Calculated properties

BEEF-vdW gives Zr2SiAsTe2 (P-4m2) a theoretical electronic band gap of 0.00 eV.